DFT results

CoHfH2 (No. 62) by DFT-r2SCAN => calculated band gap 0.00 eV
TaAu3Mg2O6 (No. 12) by DFT-HSE06 => calculated direct band gap 2.11 eV, calculated band gap including spin-orbit coupling 1.81 eV
Zr16U16C31 (No. 160), treated as non-magnetic by DFT-r2SCAN => calculated band gap 0.00 eV
OsSiTe (No. 31) by r2SCAN+rVV10 => K_0 156 GPa
AlGaBeO4 (No. 62) by DFT-r2SCAN => mean atomic volume 8.6 Å³/atom
SnNaP (No. 186) by DFT-r2SCAN => shear elastic modulus 22 GPa, elastic modulus 53 GPa
CeSc2In9B12O36 (No. 147) by DFT-r2SCAN (remark: the magnetic order is undecided) => net magnetic moment μ 0.02 μB/atom
VNa3O4 (No. 74), interstitial He atom (He(i)) by DFT-r2SCAN (remark: in a cell of 16 atoms) => interstitial helium binding energy -0.11 eV, partial atomic volume of a single added He atom 1.8 Å³
Li2La6Y2Si6O26 (No. 2) by DFT-HSE06 => calculated band gap 4.99 eV
Nb4La11TlO28 (No. 6) by DFT-HSE06 => calculated band gap including spin-orbit coupling 3.45 eV, volumetric mass density 6.42 g cm⁻³, energy relative to competing phases 23 meV atom⁻¹
BeCa15O16 (No. 216) by r2SCAN0 => calculated band gap 6.67 eV
Sc4Hf4C7 (P2/m), pair: Hf Sc by PET-OMATPES scaled to r2SCAN, in a cluster expansion on structures that the potential relaxed and DFT didn't (remark: for two elements that lie mostly apart) => critical temperature for disordering from a machine-learned interatomic potential's cluster expansion, scaled to density functional theory 1170 K